Simulation summary

formula; symmetry; functional; calculated smallest direct gap from G0W0 with spin-orbit coupling [eV]; calculated G₀W₀+SOC gap difference Eg(direct) − Eg(fundamental) [eV]
tetragonal Mg₅TeSe₄; I4̄m2; G₀W₀@r2SCAN (with r2SCAN's spin-orbit coupling added); 3.66; 0.00
chalcopyrite ZnSiAs₂; I4̄2d; G₀W₀@r2SCAN (with r2SCAN's spin-orbit coupling added); 1.85; 0.00
tetragonal MgCdGe₂P₄; I4̄; G₀W₀@r2SCAN (with r2SCAN's spin-orbit coupling added); 2.28; 0.04
monoclinic CsCd₂Br₅; P2₁/m; G₀W₀@r2SCAN (with r2SCAN's spin-orbit coupling added); 4.34; 0.09
corundum-type Mg₄Ta₂O₉; -; G₀W₀@r2SCAN (with r2SCAN's spin-orbit coupling added); 6.88; 0.00
monoclinic Li₂Sn₂Se₃; C2/m; G₀W₀@r2SCAN (with r2SCAN's spin-orbit coupling added); 1.39; 0.48
Ba2Ca2Bi2S; I4/mmm; G₀W₀@r2SCAN (with r2SCAN's spin-orbit coupling added); 0.87; 0.00
rhombohedral La₂OSeF₂; R3̄m; G₀W₀@r2SCAN (with r2SCAN's spin-orbit coupling added); 5.42; 1.04